optB88-vdW//r²SCAN+rVV10 run on clean Ru(0001), reaction [C2H3O2]* + Ru(chd)(CO)3 → [C2H3O2]Ru(chd)(CO)2* + CO (Ru(chd)(CO)3 = tricarbonyl(1,3-cyclohexadiene)ruthenium) at a full inhibitor layer of acetic acid (bound by AcOH → C2H3O2* + ½ H2; 7.6 per nm²), less one molecule per cell,, 1.57 nm² supercell (remark: not checked against measurements; from a constrained structure, not a true saddle) finished: transition-state energy (relative to the separated reactants) = 1.70 eV, activation barrier (from the adsorbed state) = 2.32 eV
rev-vdW-DF2//r²SCAN+rVV10 run on non-crystalline Si₃N₄ with 4.3 surface NH₂ and 4.3 surface NH per square nanometer, reaction Ru(chd)(CO)3 → RuC9H8O3(NH2)* (in which the surface's Si-N bond parts, with what it took from the surface in brackets; Ru(chd)(CO)3 = tricarbonyl(1,3-cyclohexadiene)ruthenium) at a full inhibitor layer of acetic acid (bound by AcOH + NH2* → C2H3O2* + NH3; 4.3 per nm²), less one molecule per cell,, 1.16 nm² supercell (remark: not checked against measurements; its edge-sharing tetrahedra may be unusually reactive; one patch of a glass that a learned potential made; the slab has a lower form) finished: transition-state energy (relative to the separated reactants) = 0.72 eV, activation barrier (from the adsorbed state) = 1.37 eV, shift of the transition-state energy by the inhibitor (inhibited less uninhibited surface, each at its best site) = -0.22 eV, reaction energy (from the separated reactants to the adsorbed products) = -0.64 eV
r²SCAN+rVV10 run on amorphous phosphosilicate with a 1:8 phosphorus-to-silicon atom ratio (represented by Si₃₂P₄O₇₄), reaction Si-O + HF → Si-F + H-O of one molecule with one Si-O bond, attack at the Si of one SiO4 unit, 1.62 Å bond taken as typical, leaving O shared by 2 Si with a bridging angle of 148° (remark: barely checked against measurements; the glass is a bond-switching model; probably about 0.2 eV too low, to judge by coupled cluster on molecules) finished: transition-state energy (relative to the free gas and the empty glass) = 1.05 eV, activation barrier (from the molecule's lowest state beside the bond) = 1.41 eV
rev-vdW-DF2 on r²SCAN+rVV10 geometries run on a-SiN:H ([H] = 20 at.%, cell composition Si₄₄N₆₂H₂₆), reaction Si-H + HBr → Si-Br + H2 of one molecule with one Si-H bond, one representative scissile bond of 1.47 Å, first coordination shells: 1 H and 3 N around the attacked Si, 1 Si around the leaving H (remark: barely checked against measurements; the glass is a bond-switching model; probably about 0.2 eV too low, to judge by coupled cluster on molecules; the highest of 2 saddles) finished: transition-state energy (relative to the free gas and the empty glass) = 1.30 eV, activation barrier (from the molecule's lowest state beside the bond) = 0.73 eV
ωB97M-V//r²SCAN+rVV10 run on amorphous HfO₂ surface with an OH density of 6.7 nm⁻², reaction O-H* + Hf(NMe2)4 → O-Hf(NMe2)3* + HNMe2 (Hf(NMe2)4 = tetrakis(dimethylamido)hafnium) at a full inhibitor layer of 1,2,4-triazole (bound by triazole + OH* → C2H2N3* + H2O; 4.2 per nm²), 1.19 nm² supercell (remark: not checked against measurements; one patch of a glass that a learned potential made) finished: transition-state energy (relative to the separated reactants) = -0.06 eV, activation barrier (from the adsorbed state) = 1.40 eV, shift of the transition-state energy by the inhibitor (inhibited less uninhibited surface, each at its best site) = 2.07 eV
r²SCAN+rVV10 run on amorphous SiO₂ surface with an OH density of 4.1 nm⁻², reaction [C2H3O2]* + MoOF4 → F* + [C2H3O2]MoOF3 at a full inhibitor layer of acetic acid (bound by AcOH + OH* → C2H3O2* + H2O; 3.4 per nm²), less one molecule per cell,, 1.45 nm² supercell (remark: not checked against measurements; from a constrained structure, not a true saddle; one patch of a glass that a learned potential made; the slab has a lower form) finished: transition-state energy (relative to the separated reactants) = -0.54 eV, activation barrier (from the adsorbed state) = 0.55 eV
rev-vdW-DF2 on r²SCAN+rVV10 geometries run on amorphous SiC:H with a hydrogen content of 42 at.% (simulation cell Si₄₀C₄₄H₆₀), reaction Si-C + HF → Si-F + H-C of one molecule with one Si-C bond, lowest obtained in a survey of bonds of the same type (remark: barely checked against measurements; the glass is a bond-switching model; probably about 0.2 eV too low, to judge by coupled cluster on molecules) finished: transition-state energy (relative to the free gas and the empty glass) = 0.54 eV
rev-vdW-DF2//r²SCAN+rVV10 run on amorphous TiO2 with 4.1 OH per nm², reaction O-H* + MoCl5 → O-MoCl4* + HCl at a full inhibitor layer of butylphosphonic acid (bound by BuPO3H2 + OH* → PC4H10O3* + H2O; 3.4 per nm²), less one molecule per cell,, 1.46 nm² cell (remark: not checked against measurements; from a constrained structure, not a true saddle; one patch of a glass that a learned potential made; the reference layer relaxed to a lower form) finished: transition-state energy (relative to the separated reactants) = 0.76 eV, activation barrier (from the adsorbed state) = 1.84 eV, shift of the transition-state energy by the inhibitor (inhibited less uninhibited surface, each at its best site) = 1.47 eV
optB88-vdW//r²SCAN+rVV10 run on bare Co(0001), reaction Ru(tmm)(CO)3 → C7H5O3Ru* + H* (by C-H scission; Ru(tmm)(CO)3 = tricarbonyl(trimethylenemethane)ruthenium) at a full inhibitor layer of butanethiol (bound by BuSH → C4H9S* + ½ H2; 6.1 per nm²), 1.47 nm² cell (remark: not checked against measurements; the inhibitors move aside, over an unknown barrier; the top may be a constrained point on the way into the layer) finished: transition-state energy (relative to the separated reactants) = 6.54 eV, shift of the transition-state energy by the inhibitor (inhibited less uninhibited surface, each at its best site) = 8.50 eV
optB88-vdW//r²SCAN+rVV10 run on hydroxylated monoclinic ZrO2(-111), with 4.5 bridging OH per nm², reaction [C5H13O2Si]* + Ru(tmm)(CO)3 → [C5H13O2Si]Ru(tmm)(CO)2* + CO (Ru(tmm)(CO)3 = tricarbonyl(trimethylenemethane)ruthenium) at a full inhibitor layer of trimethoxy(propyl)silane (bound by Si(nPr)(OMe)3 + H* → SiC5H13O2* + CH4O; 2.3 per nm²), 1.33 nm² cell (remark: not checked against measurements; from a constrained structure, not a true saddle) finished: transition-state energy (relative to the separated reactants) = 3.99 eV, activation barrier (from the adsorbed state) = 4.57 eV
r²SCAN+rVV10 run on fluorosilicate glass (SiOF) with 7 atomic percent fluorine (model composition Si₃₆F₈O₆₈), reaction Si-F + HCl → Si-Cl + HF of one molecule with one Si-F bond, mean from a sample of 3 typical bonds (remark: barely checked against measurements; the glass is a bond-switching model; probably about 0.2 eV too low, to judge by coupled cluster on molecules) finished: transition-state energy (relative to the free gas and the empty glass) = 1.55 eV, activation barrier (from the molecule's lowest state beside the bond) = 1.92 eV
r²SCAN+rVV10 run on clean W(110), reaction HfCp(NMe2)3 → Hf(C5H5)(NMe2)2* + NMe2* (HfCp(NMe2)3 = (cyclopentadienyl)tris(dimethylamido)hafnium) at a full inhibitor layer of butylamine (bound by BuNH2 → C4H10N* + ½ H2; 6.1 per nm²), 1.48 nm² supercell (remark: not checked against measurements; a surface atom is drawn up, over an unknown barrier; from a constrained structure, not a true saddle) finished: transition-state energy (relative to the separated reactants) = 10.04 eV, activation barrier (from the adsorbed state) = 10.66 eV, shift of the transition-state energy by the inhibitor (inhibited less uninhibited surface, each at its best site) = 13.01 eV
optB88-vdW//r²SCAN+rVV10 run on amorphous Al₂O₃ surface with an OH density of 7.2 nm⁻², reaction [C6H5S]* + MoCl5 → Cl* + [C6H5S]MoCl4 at a full inhibitor layer of benzenethiol (bound by PhSH + OH* → C6H5S* + H2O; 2.7 per nm²), less one molecule per cell,, 1.11 nm² supercell (remark: not checked against measurements; an unconfirmed saddle; one patch of a glass that a learned potential made; the slab has a lower form) finished: transition-state energy (relative to the separated reactants) = -1.21 eV, activation barrier (from the adsorbed state) = 0.62 eV
PBE0-D3(BJ) on r²SCAN+rVV10 geometries run on organosilicate glass (SiCOH) with 25% of its bridges as Si-CH₂-Si (Si₃₂C₁₆O₄₈H₃₂ model), reaction Si-O + HBr → Si-Br + H-O of one molecule with one Si-O bond, single site chosen for a low-energy transition state: bond length 1.64 Å, Si under attack with 3 O and 1 C neighbors, departing O with 2 Si neighbors and a bond angle of 135° (remark: barely checked against measurements; the glass is a bond-switching model; probably about 0.2 eV too low, to judge by coupled cluster on molecules) finished: transition-state energy (relative to the free gas and the empty glass) = 0.93 eV, activation barrier (from the molecule's lowest state beside the bond) = 1.08 eV
rev-vdW-DF2//r²SCAN+rVV10 run on pristine (100) surface of TiN, reaction [C5H9O2]* + Ru(tmm)(CO)3 → [C5H9O2]Ru(tmm)(CO)2* + CO (Ru(tmm)(CO)3 = tricarbonyl(trimethylenemethane)ruthenium) at a full inhibitor layer of pivalic acid (bound by tBuCOOH → C5H9O2* + ½ H2; 3.9 per nm²), less one molecule per cell,, 1.78 nm² supercell (remark: not checked against measurements; from a constrained structure, not a true saddle) finished: transition-state energy (relative to the separated reactants) = 5.59 eV, activation barrier (from the adsorbed state) = 5.92 eV
rev-vdW-DF2 on r²SCAN+rVV10 geometries run on amorphous SiCN:H dielectric whose H atomic fraction is 39% (represented by Si₃₆N₂₂C₂₈H₅₄), reaction Si-N + H2O → Si-OH + H-N of one molecule with one Si-N bond, a single typical 1.72 Å bond between the attacked Si (bound to 4 N) and the leaving N (bound to 3 Si, angles to the bond 120° and 127°) (remark: barely checked against measurements; the glass is a bond-switching model; other bonds change too; probably about 0.2 eV too low, to judge by coupled cluster on molecules; the attacked bond doesn't fully break) finished: transition-state energy (relative to the free gas and the empty glass) = 1.46 eV, activation barrier (from the molecule's lowest state beside the bond) = 1.79 eV
optB88-vdW//r²SCAN+rVV10 run on clean (001) surface of C54-type TiSi₂, reaction HfCl4 → HfCl3* + Cl* at a full inhibitor layer of acetylacetone (enol) (bound by Hacac → C5H7O2* + H*; 2.6 per nm²), 1.57 nm² supercell (remark: not checked against measurements; an unconfirmed saddle; other bonds change too; the inhibitors move aside, over an unknown barrier; the slab has a lower form) finished: transition-state energy (relative to the separated reactants) = 0.54 eV, activation barrier (from the adsorbed state) = 1.08 eV, shift of the transition-state energy by the inhibitor (inhibited less uninhibited surface, each at its best site) = 3.76 eV
r²SCAN+rVV10 run on clean Cu(111), reaction HfCp(NMe2)3 → C11H22HfN3* + H* (by C-H scission; HfCp(NMe2)3 = (cyclopentadienyl)tris(dimethylamido)hafnium) at a full inhibitor layer of 1,3-dimethylimidazol-2-ylidene (bound by IMe → C5H7N2* + ½ H2; 3.4 per nm²), less one molecule per cell,, 1.48 nm² supercell (remark: not checked against measurements; a higher saddle may lie on the way; an unconfirmed saddle; the inhibitors move aside, over an unknown barrier) finished: transition-state energy (relative to the separated reactants) = 0.68 eV, activation barrier (from the adsorbed state) = 1.66 eV, shift of the transition-state energy by the inhibitor (inhibited less uninhibited surface, each at its best site) = 1.32 eV
rev-vdW-DF2 on r²SCAN+rVV10 geometries run on glassy Hf₂Si₂O₅N₂, reaction Si-O + HF → Si-F + H-O of one molecule with one Si-O bond, lowest obtained in a survey of bonds of the same type (remark: barely checked against measurements; a learned potential made the glass; probably about 0.2 eV too low, to judge by coupled cluster on molecules; the search is unsure in glasses with a metal; the molecule may have easier ways to react; the attacked bond doesn't fully break) finished: transition-state energy (relative to the free gas and the empty glass) = -0.30 eV
optB88-vdW//r²SCAN+rVV10 run on model native oxide of Cu: Cu₂O(100), bridging OH coverage 5.6 per nm², reaction O-H* + MoCl5 → O-MoCl4* + HCl at a full inhibitor layer of (dimethylamino)trimethylsilane (bound by SiMe3(NMe2) + H* → SiC3H9* + C2H7N; 2.8 per nm²), 1.43 nm² supercell (remark: not checked against measurements; an unconfirmed saddle) finished: transition-state energy (relative to the separated reactants) = 1.43 eV, shift of the transition-state energy by the inhibitor (inhibited less uninhibited surface, each at its best site) = 3.15 eV
r²SCAN+rVV10 run on clean Mo(110), reaction Ru(EtCp)2 → Ru(EtCp)* + EtCp* (Ru(EtCp)2 = bis(ethylcyclopentadienyl)ruthenium) at a full inhibitor layer of ethanol (bound by EtOH → C2H5O* + ½ H2; 5.9 per nm²), less one molecule per cell,, 1.54 nm² supercell (remark: not checked against measurements; a spectator ligand has slipped on or left its metal; from a constrained structure, not a true saddle; the reference layer relaxed to a lower form; the top may be a constrained point on the way into the layer) finished: transition-state energy (relative to the separated reactants) = 1.70 eV, activation barrier (from the adsorbed state) = 2.43 eV, shift of the transition-state energy by the inhibitor (inhibited less uninhibited surface, each at its best site) = 4.18 eV